crystal & case & method & remark & result \\
\hline
Si(111), with one H on each top Si atom & etch step (*Si)GeF3 + HF(g) + H2O(g) → *SiH + GeF4(g) + H2O(g) (HF breaking the last Ge-Si back bond, with H2O as the proton's relay), 1.15 nm² cell & transition-state theory on ωB97M-V//r²SCAN+rVV10 & r2SCAN+rVV10 missed its lab check on barriers & log10 k (k in s⁻¹) at 25 °C, starting from the adsorbed state -24.2; log10 k (k in s⁻¹) at 250 °C, starting from the adsorbed state -9.1; log10 k (k in s⁻¹) at 600 °C, starting from the adsorbed state -1.0 \\
α-cristobalite SiO$_{2}$(101) with a single-silanol density of 4.9 × 10^14 cm⁻² & etch step (*O)2SiF2 + HF(g) + H2O(g) → (*O)SiF3 + *OH + H2O(g) (HF breaking the Si-O back bond, with H2O as the proton's relay; once the site has reacted with 1 HF), cell area 1.63 nm² & transition-state theory on HSE06-D3(BJ)//r²SCAN+rVV10 & r2SCAN+rVV10 missed its lab check on barriers; the products lie above the transition state; the saddle may be that of another motion & log10 k (k in s⁻¹) at 25 °C, starting from the adsorbed state -2.9; log10 k (k in s⁻¹) at 250 °C, starting from the adsorbed state 3.8; log10 k (k in s⁻¹) at 600 °C, starting from the adsorbed state 7.4 \\
4H-SiC(0001), with one H on each top Si atom & reaction Si-H* + HfCl4 → Si-HfCl3* + HCl (ligand exchange on a hydrogen-ended surface), surface supercell of 0.98 nm² & transition-state theory on HSE06-D3(BJ)//r²SCAN+rVV10 & not checked against measurements; on the hexagonally stacked one of this polytype's two terraces & log10 k (s⁻¹) for barrier crossing from the adsorbed state, 300 °C -10.1; log10 k (s⁻¹) for barrier crossing from the adsorbed state, 400 °C -6.8 \\
Si(001) surface with a 2×1 surface unit cell and Cl termination & reaction SiH2(g) + Cl* → SiH2Cl* (insertion in a surface bond) at a surface Ge atom next to Si, surface supercell of 2.36 nm² & transition-state theory on HSE06-D3(BJ)//r²SCAN+rVV10 & not checked against measurements; a higher saddle may lie on the way; a lower path may exist & log10 k (s⁻¹) for barrier crossing from the adsorbed state, 400 °C 4.8; log10 k (s⁻¹) for barrier crossing from the adsorbed state, 600 °C 6.6; log10 k (s⁻¹) for barrier crossing from the adsorbed state, 800 °C 7.8; log10 k (s⁻¹) for barrier crossing from the adsorbed state, 1000 °C 8.6 \\
unpassivated W(110) surface & reaction Ru(dmbd)(CO)3 → Ru(dmbd)(CO)2* + CO* (dissociative adsorption; dmbd = 2,3-dimethylbutadiene), surface supercell of 1.13 nm² & transition-state theory on RPBE//r²SCAN+rVV10 & r2SCAN+rVV10 missed its lab check on barriers & log10 k (s⁻¹) for barrier crossing from the adsorbed state, 100 °C 6.1; log10 k (s⁻¹) for barrier crossing from the adsorbed state, 200 °C 7.6; log10 k (s⁻¹) for barrier crossing from the adsorbed state, 300 °C 8.5; log10 k (s⁻¹) for barrier crossing from the adsorbed state, 400 °C 9.2 \\
amorphous Si$_{2}$N$_{2}$O with NH$_{2}$, OH and NH surface densities of 1.7, 3.4 and 3.4 nm⁻², respectively & etch step (*NH)(*O)SiF2 + HF(g) + H2O(g) → (*O)SiF3···*NH2 + H2O(g) (HF adding across the Si-N back bond, with H2O as the proton's relay; once the site has reacted with 1 HF), Si–F = 1.58/1.60 Å, Si–O = 1.62 Å and Si–N = 1.68 Å at the reacting Si before the step, 1.18 nm² supercell & transition-state theory on rev-vdW-DF2//r²SCAN+rVV10 & r2SCAN+rVV10 missed its lab check on barriers; a lower path may exist; its edge-sharing tetrahedra may be unusually reactive; one patch of a glass that a learned potential made; one site of one small amorphous model; the surface is metastable, as it has a lower form & log₁₀ of the surface reaction rate constant k (s⁻¹) from the adsorbed state at 25 °C -8.9; log₁₀ of the surface reaction rate constant k (s⁻¹) from the adsorbed state at 250 °C -0.1; log₁₀ of the surface reaction rate constant k (s⁻¹) from the adsorbed state at 600 °C 4.5 \\
clean InP(110) & reaction PH2C(CH3)3(g) → PHC(CH3)3* + H* (dissociative adsorption; PHC(CH3)3 goes to the In atom and H to the P atom) at two bonded surface atoms (bare In and bare P), 1.47 nm² cell & transition-state theory on HSE06-D3(BJ)//r²SCAN+rVV10 & r2SCAN+rVV10 missed its lab check on barriers & log10 k for the surface reaction of the adsorbed reactant (k in s⁻¹, 400 °C) 3.2; log10 k for the surface reaction of the adsorbed reactant (k in s⁻¹, 550 °C) 5.0; log10 k for the surface reaction of the adsorbed reactant (k in s⁻¹, 700 °C) 6.2 \\
amorphous Si3N4 with 4.3 NH2 and 4.3 NH per nm² & etch step (*N)3Si(NH2) + HF(g) + HF(g) → (*N)2SiF(NH2) + *NH + HF(g) (HF breaking the Si-N back bond, with a second HF as the proton's relay), site with one Si atom initially bonded to four N atoms (1.73, 1.73, 1.79, 1.79 Å), 1.16 nm² surface cell & transition-state theory on rev-vdW-DF2//r²SCAN+rVV10 & r2SCAN+rVV10 missed its lab check on barriers; a higher saddle may lie on the way; its edge-sharing tetrahedra may be unusually reactive; one patch of a glass that a learned potential made; one site of one small amorphous model; the saddle may be that of another motion; the surface is metastable, as it has a lower form & log10 k (k in s⁻¹) at 25 °C, starting from the adsorbed state 0.8; log10 k (k in s⁻¹) at 250 °C, starting from the adsorbed state 5.8; log10 k (k in s⁻¹) at 600 °C, starting from the adsorbed state 8.5 \\
bare wurtzite ZnO(10-10) & reaction MoO2Cl* → MoO2* + Cl* (further dissociation; following MoO2Cl2 → MoO2Cl* + Cl*; the grafted Mo is bonded to two O of the surface), 1.34 nm² cell & transition-state theory on ωB97M-V//r²SCAN+rVV10 & not checked against measurements & log10 of k in 1/s for the activated step at a temperature of 100 °C 6.9; log10 of k in 1/s for the activated step at a temperature of 200 °C 8.2; log10 of k in 1/s for the activated step at a temperature of 300 °C 9.1; log10 of k in 1/s for the activated step at a temperature of 400 °C 9.7 \\
zinc-blende ZnS(110), with one H2S for each top Zn, a third of them split into SH and H & reaction S-H* + MoO2Cl2 → S-MoO2Cl* + HCl (first ligand exchange), 1.22 nm² cell & transition-state theory on r²SCAN+rVV10 & this method missed its lab check on barriers; the reference surface relaxed to a lower form & log10 k (s⁻¹) for barrier crossing from the adsorbed state, 300 °C 6.8; log10 k (s⁻¹) for barrier crossing from the adsorbed state, 400 °C 7.7 \\
bare GaN(10$\bar{1}$0) surface & reaction NH3(g) → NH2* + H* (dissociative adsorption; NH2 goes to the Ga atom and H to the N atom) at two top atoms that surface each other across a trough (bare Ga and bare N), surface supercell of 1.32 nm² & transition-state theory on RPBE//r²SCAN+rVV10 & r2SCAN+rVV10 missed its lab check on barriers & log10 k (s⁻¹) for barrier crossing from the adsorbed state, 700 °C 12.4 \\
clean AlN(10$\bar{1}$0) & etch step *NH2 + *NH → *N + NH3(g) (NH3 forming from NH2 and a neighbouring NH; once the site has reacted with 3 HCl), cell area 0.93 nm² & transition-state theory on RPBE//r²SCAN+rVV10 & not checked against measurements; the initial surface may have a lower form; the products lie above the transition state & log10 of the rate constant of the barrier-crossing step at 25 °C, with k in s⁻¹ -33.7; log10 of the rate constant of the barrier-crossing step at 250 °C, with k in s⁻¹ -13.4; log10 of the rate constant of the barrier-crossing step at 600 °C, with k in s⁻¹ -2.5 \\
bare amorphous HfO2 & etch step Cl2(g) → Cl (on 1 Hf and 1 O) + Cl (on 1 Hf) (Cl2 breaking its Cl-Cl bond), 1.19 nm² cell & transition-state theory on rev-vdW-DF2//r²SCAN+rVV10 & not checked against measurements; one patch of a glass that a learned potential made & log10 k (k in s⁻¹) at 25 °C, starting from the adsorbed state 10.7; log10 k (k in s⁻¹) at 250 °C, starting from the adsorbed state 11.3; log10 k (k in s⁻¹) at 600 °C, starting from the adsorbed state 11.6 \\
unpassivated Ru(0001) surface & reaction F* + SiF3* → SiF4 (ligand's removal by a reducing agent's fragment; following SiF4 → SiF3* + F*; the grafted Si is bonded to three Ru of the surface), surface supercell of 1.01 nm² & transition-state theory on r²SCAN+rVV10 & not checked against measurements; the products lie above the transition state & log10 of k in 1/s for the activated step at a temperature of 100 °C 7.6; log10 of k in 1/s for the activated step at a temperature of 200 °C 8.5; log10 of k in 1/s for the activated step at a temperature of 300 °C 9.1; log10 of k in 1/s for the activated step at a temperature of 400 °C 9.5 \\
otherwise H-saturated Ge(110) & reaction SiH2CH3* → SiH* + CH4(g) (elimination from an adsorbed fragment; the group's CH3 leaves with one of its own H atoms) at two bonded surface atoms (Ge-SiH2CH3 and Ge-H), surface supercell of 1.36 nm² & transition-state theory on ωB97M-V//r²SCAN+rVV10 & not checked against measurements & log10(k/s⁻¹) from the start of the reaction path at 300 °C -12.2; log10(k/s⁻¹) from the start of the reaction path at 400 °C -8.3; log10(k/s⁻¹) from the start of the reaction path at 500 °C -5.5 \\
Mo(110) with a terrace Cl density of 5.4 per nm² & etch step *MoCl2 + *Cl → MoCl3(g) (the Mo is an adatom, and takes Cl from the terrace), cell area 1.12 nm² & transition-state theory on r²SCAN+rVV10 & not checked against measurements; a structure isn't fully relaxed; the products lie above the transition state & log10 of the rate constant of the barrier-crossing step at 25 °C, with k in s⁻¹ -2.1; log10 of the rate constant of the barrier-crossing step at 250 °C, with k in s⁻¹ 4.5; log10 of the rate constant of the barrier-crossing step at 600 °C, with k in s⁻¹ 7.9 \\